Computed values

Within r²SCAN+rVV10, a CuInP2S6-type monolayer of CuInP2Se6 (at -4% biaxial strain, relaxed from a polar start, dipole pointing down) (remark: not checked against measurements; it has no polar well) is found to have a closest Cu–Se contact around 6-coordinate Cu of 2.61 Å, a largest Cu–Se interatomic distance for Cu with 6 neighbours of 2.64 Å, a closest In–Se contact around 6-coordinate In of 2.73 Å and a largest In–Se interatomic distance for In with 6 neighbours of 2.74 Å.